{"formula": "an O vacancy near the interface of amorphous Al2O3 on amorphous In3GaZn2O8", "case": "6.6 Å into the amorphous In3GaZn2O8 from interface 2, total charge +1, reaction: H in the O vacancy → the vacancy + H on a nearby anion", "xc": "r2SCAN + harmonic transition-state theory", "remark": "one path at one site in one model; an end point may not be fully relaxed; only H's modes are counted; no tunnelling; not checked against measurements", "forward kinetic isotope effect, k_H/k_D, at 125 °C": 2.1, "forward kinetic isotope effect, k_H/k_D, at 400 °C": 1.7}
{"formula": "V_O near the a-HfO2/a-In3GaZn2O8 interface", "case": "2.8 Å into the amorphous In3GaZn2O8 from interface 2, total charge 0, reaction: the O vacancy + H2 → 2 H on its cations", "xc": "r2SCAN + harmonic transition-state theory", "remark": "one path at one site in one model; only H's modes are counted; no tunnelling; not checked against measurements", "forward kinetic isotope effect, k_H/k_D, at 125 °C": 4.2, "forward kinetic isotope effect, k_H/k_D, at 400 °C": 2.7, "k_H/k_D for the reverse reaction at 125 °C": 1.8, "k_H/k_D for the reverse reaction at 400 °C": 1.6}
{"formula": "a Si dangling bond (backed by two Si and one O) near the interface of HfO2/SiO2 on Si(001)", "case": "0.5 Å into the Si from interface 4, the lower (001) face of Si against SiO2, total charge 0, reaction: Si• + H2 → Si-H + H", "xc": "r2SCAN + harmonic transition-state theory", "remark": "one path at one site in one model; the released atom ends up bonded, not free; only H's modes are counted; no tunnelling; the same calculation in HSE06 missed its lab check", "forward kinetic isotope effect, k_H/k_D, at 125 °C": 4.8, "forward kinetic isotope effect, k_H/k_D, at 400 °C": 2.8}
{"formula": "missing O atom near the interface of amorphous SiO2 with amorphous InGaZnO4, atomistic model 2", "case": "6.6 Å into the amorphous InGaZnO4 from interface 1, total charge +1, reaction: H in the O vacancy → the vacancy + H on a nearby anion", "xc": "r2SCAN + harmonic transition-state theory", "remark": "one path at one site in one model; only H's modes are counted; no tunnelling; not checked against measurements", "forward kinetic isotope effect, k_H/k_D, at 125 °C": 1.8, "forward kinetic isotope effect, k_H/k_D, at 400 °C": 1.5}
{"formula": "an N dangling bond (backed by three Ga) near the interface of Si3N4 on the polar faces of GaN", "case": "0.8 Å into the GaN from interface 2, the N face, (000-1), of GaN against Si3N4, total charge 0, reaction: N• + H2 → N-H + H", "xc": "r2SCAN + harmonic transition-state theory", "remark": "one path at one site in one model; the released atom ends up bonded, not free; the start is hardly a minimum; the reactants have a lower arrangement; only H's modes are counted, with one too many at the saddle; no tunnelling; not checked against measurements", "forward kinetic isotope effect, k_H/k_D, at 125 °C": 1.2, "forward kinetic isotope effect, k_H/k_D, at 400 °C": 1.1}
{"formula": "a Si dangling bond (backed by three O) near the interface of SiO2 on Si0.75Ge0.25(001) strained to Si", "case": "3.6 Å into the amorphous SiO2 from interface 2, total charge 0, reaction: Si-H → bare Si + H on a nearby anion", "xc": "r2SCAN + harmonic transition-state theory", "remark": "one path at one site in one model; only H's modes are counted; no tunnelling; the same calculation in HSE06 missed its lab check", "forward kinetic isotope effect, k_H/k_D, at 125 °C": 2.1, "forward kinetic isotope effect, k_H/k_D, at 400 °C": 1.7, "k_H/k_D for the reverse reaction at 125 °C": 3.8, "k_H/k_D for the reverse reaction at 400 °C": 2.4}
{"formula": "an O vacancy near the interface of amorphous Al2O3 on ZnO(11-20)", "case": "0.5 Å into the ZnO from interface 1, total charge +1, reaction: H in the O vacancy → the vacancy + H on a nearby anion", "xc": "r2SCAN + harmonic transition-state theory", "remark": "one path at one site in one model; only H's modes are counted; no tunnelling; not checked against measurements", "forward kinetic isotope effect, k_H/k_D, at 125 °C": 1.5, "forward kinetic isotope effect, k_H/k_D, at 400 °C": 1.4, "k_H/k_D for the reverse reaction at 125 °C": 4.8, "k_H/k_D for the reverse reaction at 400 °C": 2.6}
{"formula": "near-interface Si dangling bond with three Si back-bonds at Si2N2O/Si(001)", "case": "1.0 Å into the Si from interface 2, total charge +1, reaction: Si-H + H in a bond of the channel → bare Si + H2", "xc": "r2SCAN + harmonic transition-state theory", "remark": "one path at one site in one model; the H2 is bound to the site; the reactants have a lower arrangement; only H's modes are counted; no tunnelling; the same calculation in HSE06 missed its lab check", "forward kinetic isotope effect, k_H/k_D, at 125 °C": 2.0, "forward kinetic isotope effect, k_H/k_D, at 400 °C": 1.7}
{"formula": "undercoordinated C atom with three Si neighbours near the interface of 4H-SiC/SiO2 on the polar faces of the 4H-SiC", "case": "0.8 Å into the 4H-SiC from interface 2, the C face, (000-1), of 4H-SiC against SiO2, total charge 0, reaction: C-H + HCl → C-Cl + H2", "xc": "r2SCAN + harmonic transition-state theory", "remark": "one path at one site in one model; only H's modes are counted, with one too many at the saddle; no tunnelling; not checked against measurements", "forward kinetic isotope effect, k_H/k_D, at 125 °C": 1.9, "forward kinetic isotope effect, k_H/k_D, at 400 °C": 1.3, "k_H/k_D for the reverse reaction at 125 °C": 1.0, "k_H/k_D for the reverse reaction at 400 °C": 1.1}
{"formula": "O monovacancy near the interface of Al2O3-capped, Ga-terminated GaAs(001)", "case": "2.5 Å into the amorphous Al2O3 from interface 1, the upper cation-terminated (001) face of GaAs against Al2O3, total charge +1, reaction: H in the O vacancy → the vacancy + H on a nearby anion", "xc": "r2SCAN + harmonic transition-state theory", "remark": "one path at one site in one model; may include a change elsewhere in the stack; only H's modes are counted; no tunnelling; not checked against measurements", "forward kinetic isotope effect, k_H/k_D, at 125 °C": 2.0, "forward kinetic isotope effect, k_H/k_D, at 400 °C": 1.7}
{"formula": "an N dangling bond (backed by three Ga) near the interface of SiO2 on the polar faces of GaN", "case": "0.8 Å into the GaN from interface 2, the N face, (000-1), of GaN against SiO2, total charge 0, reaction: N-H → bare N + H on a nearby anion", "xc": "r2SCAN + harmonic transition-state theory", "remark": "one path at one site in one model; only H's modes are counted, with one too many at the saddle; no tunnelling; not checked against measurements", "forward kinetic isotope effect, k_H/k_D, at 125 °C": 2.8, "forward kinetic isotope effect, k_H/k_D, at 400 °C": 1.7}
{"formula": "ordinary near-interfacial Si–Si bond in a SiO2-on-Si0.5Ge0.5(001) stack (Si0.5Ge0.5 strained to a_∥ = a_Si)", "case": "1.6 Å into the Si0.5Ge0.5 from interface 1, total charge 0, reaction: Si-Si + HF → Si-F + H-Si", "xc": "r2SCAN + harmonic transition-state theory", "remark": "one path at one site in one model; only H's modes are counted; no tunnelling; not checked against measurements", "forward kinetic isotope effect, k_H/k_D, at 125 °C": 3.8, "forward kinetic isotope effect, k_H/k_D, at 400 °C": 2.4}
{"formula": "a Ga dangling bond (backed by three N) near the interface of Al2O3 on Al0.25Ga0.75N(0001)", "case": "0.9 Å into the Al0.25Ga0.75N from interface 1, the Ga face, (0001), of Al0.25Ga0.75N against Al2O3, total charge 0, reaction: Ga• + H2 → Ga-H + H", "xc": "r2SCAN + harmonic transition-state theory", "remark": "one path at one site in one model; only H's modes are counted; no tunnelling; not checked against measurements", "forward kinetic isotope effect, k_H/k_D, at 125 °C": 4.7, "forward kinetic isotope effect, k_H/k_D, at 400 °C": 2.8}
{"formula": "V_O near the a-Al2O3/a-InGa3Zn2O8 interface", "case": "4.9 Å into the amorphous InGa3Zn2O8 from interface 1, total charge +2, reaction: H in the O vacancy + H on a nearby anion → the vacancy + H2", "xc": "r2SCAN + harmonic transition-state theory", "remark": "one path at one site in one model; only H's modes are counted; no tunnelling; not checked against measurements", "forward kinetic isotope effect, k_H/k_D, at 125 °C": 2.1, "forward kinetic isotope effect, k_H/k_D, at 400 °C": 1.6}
{"formula": "a Si dangling bond (backed by three Si) near the interface of Al2O3 on Si(001)", "case": "0.9 Å into the Si from interface 1, the upper (001) face of Si against Al2O3, total charge 0, reaction: Si• + NH3 → Si-NH2 + H", "xc": "r2SCAN + harmonic transition-state theory", "remark": "one path at one site in one model; the bonds that change differ from those named; the released atom ends up bonded, not free; only H's modes are counted; no tunnelling; not checked against measurements", "forward kinetic isotope effect, k_H/k_D, at 125 °C": 7.2, "forward kinetic isotope effect, k_H/k_D, at 400 °C": 3.1}
{"formula": "V_O near the a-Al2O3/a-InGaZn4O7 interface", "case": "1.4 Å into the amorphous InGaZn4O7 from interface 2, total charge +1, reaction: H in the O vacancy → the vacancy + H on a nearby anion", "xc": "r2SCAN + harmonic transition-state theory", "remark": "one path at one site in one model; only H's modes are counted; no tunnelling; not checked against measurements", "forward kinetic isotope effect, k_H/k_D, at 125 °C": 1.8, "forward kinetic isotope effect, k_H/k_D, at 400 °C": 1.6}
{"formula": "a Ge dangling bond (backed by two Ge and one O) near the interface of Al2O3 on Ge(001)", "case": "0.3 Å into the Ge from interface 2, the lower (001) face of Ge against Al2O3, total charge +1, reaction: Ge-H + H on an anion → bare Ge + H2", "xc": "r2SCAN + harmonic transition-state theory", "remark": "one path at one site in one model; only H's modes are counted; no tunnelling; not checked against measurements", "forward kinetic isotope effect, k_H/k_D, at 125 °C": 2.7, "forward kinetic isotope effect, k_H/k_D, at 400 °C": 1.8, "k_H/k_D for the reverse reaction at 125 °C": 1.6, "k_H/k_D for the reverse reaction at 400 °C": 1.6}
{"formula": "V_O near the a-Al2O3/a-InGaZnO4 interface", "case": "1.2 Å into the amorphous Al2O3 from interface 1, total charge +1, reaction: H in the O vacancy → the vacancy + H on a nearby anion", "xc": "r2SCAN + harmonic transition-state theory", "remark": "one path at one site in one model; the reactants have a lower arrangement; only H's modes are counted; no tunnelling; not checked against measurements", "forward kinetic isotope effect, k_H/k_D, at 125 °C": 2.3, "forward kinetic isotope effect, k_H/k_D, at 400 °C": 1.7}
{"formula": "ordinary oxygen site in the vicinity of the interface of amorphous HfO2 on amorphous InGa3Zn2O8", "case": "5.8 Å into the amorphous HfO2 from interface 1, total charge +1, reaction: O-H → H on another O, sought towards the channel's middle", "xc": "r2SCAN + harmonic transition-state theory", "remark": "one path at one site in one model; the reactants have a lower arrangement; only H's modes are counted; no tunnelling; not checked against measurements", "forward kinetic isotope effect, k_H/k_D, at 125 °C": 3.8, "forward kinetic isotope effect, k_H/k_D, at 400 °C": 2.3}
{"formula": "a Si dangling bond (backed by one Ge, one O and one Si) near the interface of HfO2/SiO2 on Si0.75Ge0.25(001) strained to Si", "case": "0.6 Å into the Si0.75Ge0.25 from interface 1, the upper (001) face of Si0.75Ge0.25 against SiO2, total charge 0, reaction: Si-H + H′2 → Si-H′ + HH′", "xc": "r2SCAN + harmonic transition-state theory", "remark": "one path at one site in one model; more than one step, with one saddle converged; only H's modes are counted; no tunnelling; the same calculation in HSE06 missed its lab check", "forward kinetic isotope effect, k_H/k_D, at 125 °C": 2.4, "forward kinetic isotope effect, k_H/k_D, at 400 °C": 2.1, "k_H/k_D for the reverse reaction at 125 °C": 2.2, "k_H/k_D for the reverse reaction at 400 °C": 2.1}
{"formula": "O vacancy near the interface between amorphous HfO2 and monolayer WS2, HfO2 on top", "case": "2.1 Å into the amorphous HfO2 from interface 1, total charge +1, reaction: H in the O vacancy → the vacancy + H on a nearby anion", "xc": "r2SCAN+rVV10 + harmonic transition-state theory", "remark": "one path at one site in one model; only H's modes are counted; no tunnelling; not checked against measurements", "forward kinetic isotope effect, k_H/k_D, at 125 °C": 1.8, "forward kinetic isotope effect, k_H/k_D, at 400 °C": 1.5}
{"formula": "regular network Zr-O bond near the interface of a-SiO2 with an a-ZrO2 overlayer", "case": "2.1 Å into the amorphous ZrO2 from interface 1, total charge 0, reaction: Zr-O + H2O → Zr-OH + H-O", "xc": "r2SCAN + harmonic transition-state theory", "remark": "one path at one site in one model; the bonds that change differ from those named; an end point may not be fully relaxed; may include a change elsewhere in the stack; more than one step, with one saddle converged; only H's modes are counted, with one too many at the saddle; no tunnelling; not checked against measurements", "forward kinetic isotope effect, k_H/k_D, at 125 °C": 1.1, "forward kinetic isotope effect, k_H/k_D, at 400 °C": 1.1}
{"formula": "As dangling bond (backed by one Al, one Ga and one In) near the interface of Al2O3 on As-terminated In0.5Ga0.5As(001)", "case": "1.0 Å into the In0.5Ga0.5As from interface 2, the lower As-terminated (001) face of In0.5Ga0.5As against Al2O3, total charge 0, reaction: As• + H2 → As-H + H", "xc": "r2SCAN + harmonic transition-state theory", "remark": "one path at one site in one model; the released atom ends up bonded, not free; only H's modes are counted, with one too many at the saddle; no tunnelling; not checked against measurements", "forward kinetic isotope effect, k_H/k_D, at 125 °C": 2.7, "forward kinetic isotope effect, k_H/k_D, at 400 °C": 1.8}
{"formula": "an N dangling bond (backed by two Si) near the interface of Si3N4 on Si(001)", "case": "1.6 Å into the amorphous Si3N4 from interface 1, total charge 0, reaction: N-H → bare N + H on a nearby anion", "xc": "r2SCAN + harmonic transition-state theory", "remark": "one path at one site in one model; only H's modes are counted; no tunnelling; not checked against measurements", "forward kinetic isotope effect, k_H/k_D, at 125 °C": 3.9, "forward kinetic isotope effect, k_H/k_D, at 400 °C": 2.4, "k_H/k_D for the reverse reaction at 125 °C": 3.7, "k_H/k_D for the reverse reaction at 400 °C": 2.3}
{"formula": "near-interface Si dangling bond with three Si back-bonds at HfO2/Si(001)", "case": "0.6 Å into the Si from interface 1, the upper (001) face of Si against HfO2, total charge 0, reaction: Si• + H2 → Si-H + H", "xc": "r2SCAN + harmonic transition-state theory", "remark": "one path at one site in one model; the released atom ends up bonded, not free; only H's modes are counted; no tunnelling; the same calculation in HSE06 missed its lab check", "forward kinetic isotope effect, k_H/k_D, at 125 °C": 4.7, "forward kinetic isotope effect, k_H/k_D, at 400 °C": 2.8, "k_H/k_D for the reverse reaction at 125 °C": 2.7, "k_H/k_D for the reverse reaction at 400 °C": 1.9}
{"formula": "Si DB backed by three C atoms near the 4H-SiC(0001)/Al2O3 interface", "case": "0.9 Å into the 4H-SiC from interface 1, the Si face, (0001), of 4H-SiC against Al2O3, total charge +1, reaction: among the atoms of Si-H + H in a bond of the channel, a step that breaks C-H, Si-H and Al-O and forms O-H", "xc": "r2SCAN + harmonic transition-state theory", "remark": "one path at one site in one model; a more direct path may be much lower; only H's modes are counted; no tunnelling; not checked against measurements", "forward kinetic isotope effect, k_H/k_D, at 125 °C": 2.6, "forward kinetic isotope effect, k_H/k_D, at 400 °C": 1.9, "k_H/k_D for the reverse reaction at 125 °C": 3.8, "k_H/k_D for the reverse reaction at 400 °C": 2.3}
{"formula": "Si dangling bond with mixed back-bonding (two O, one Si) near SiO2-covered Si(110)", "case": "1.4 Å into the amorphous SiO2 from interface 1, total charge 0, reaction: Si-H → bare Si + H on a nearby anion", "xc": "r2SCAN + harmonic transition-state theory", "remark": "one path at one site in one model; only H's modes are counted; no tunnelling; the same calculation in HSE06 missed its lab check", "forward kinetic isotope effect, k_H/k_D, at 125 °C": 2.1, "forward kinetic isotope effect, k_H/k_D, at 400 °C": 1.7, "k_H/k_D for the reverse reaction at 125 °C": 4.4, "k_H/k_D for the reverse reaction at 400 °C": 2.5}
{"formula": "V_O near the a-HfO2/a-In2O3 interface", "case": "0.5 Å into the amorphous In2O3 from interface 2, total charge +1, reaction: H in the O vacancy → the vacancy + H on a nearby anion", "xc": "r2SCAN + harmonic transition-state theory", "remark": "one path at one site in one model; only H's modes are counted; no tunnelling; not checked against measurements", "forward kinetic isotope effect, k_H/k_D, at 125 °C": 1.9, "forward kinetic isotope effect, k_H/k_D, at 400 °C": 1.6}
{"formula": "a Ge dangling bond (backed by three Ge) near the interface of SiO2 on Ge(001)", "case": "0.7 Å into the Ge from interface 1, total charge +1, reaction: Ge-H + H in a bond of the channel → bare Ge + H2", "xc": "r2SCAN + harmonic transition-state theory", "remark": "one path at one site in one model; only H's modes are counted; no tunnelling; not checked against measurements", "forward kinetic isotope effect, k_H/k_D, at 125 °C": 2.0, "forward kinetic isotope effect, k_H/k_D, at 400 °C": 1.7, "k_H/k_D for the reverse reaction at 125 °C": 2.8, "k_H/k_D for the reverse reaction at 400 °C": 2.2}
{"formula": "threefold-coordinated Si atom with one dangling bond and three N neighbours, near the interface between Si3N4 and the polar faces of Al0.25Ga0.75N", "case": "1.0 Å into the amorphous Si3N4 from interface 2, the N face, (000-1), of Al0.25Ga0.75N against Si3N4, total charge 0, reaction: among the atoms of Si• + HCl, a step that breaks N-Si and Si-H and forms N-H and Si-Cl", "xc": "r2SCAN + harmonic transition-state theory", "remark": "one path at one site in one model; a more direct path may be much lower; only H's modes are counted; no tunnelling; not checked against measurements", "forward kinetic isotope effect, k_H/k_D, at 125 °C": 1.8, "forward kinetic isotope effect, k_H/k_D, at 400 °C": 1.5}
{"formula": "regular Ge-O bond near the interface of GeO2 on Ge(001)", "case": "1.4 Å into the amorphous GeO2 from interface 1, total charge 0, reaction: Ge-O + HF → Ge-F + H-O", "xc": "r2SCAN + harmonic transition-state theory", "remark": "one path at one site in one model; may include a change elsewhere in the stack; the bonds that change differ from those named; more than one step, with one saddle converged; the reactants have a lower arrangement; only H's modes are counted, with one too many at the saddle; no tunnelling; not checked against measurements", "forward kinetic isotope effect, k_H/k_D, at 125 °C": 1.0, "forward kinetic isotope effect, k_H/k_D, at 400 °C": 1.0}
{"formula": "three-Ga-backed N dangling-bond trap near the Al2SiO5-on-GaN(0001) interface", "case": "1.1 Å into the GaN from interface 2, the N face, (000-1), of GaN against Al2SiO5, total charge 0, reaction: among the atoms of N• + H2, a step that breaks N-H and forms N-H", "xc": "r2SCAN + harmonic transition-state theory", "remark": "one path at one site in one model; a more direct path may be much lower; only H's modes are counted; no tunnelling; not checked against measurements", "forward kinetic isotope effect, k_H/k_D, at 125 °C": 1.2, "forward kinetic isotope effect, k_H/k_D, at 400 °C": 1.2, "k_H/k_D for the reverse reaction at 125 °C": 1.2, "k_H/k_D for the reverse reaction at 400 °C": 1.2}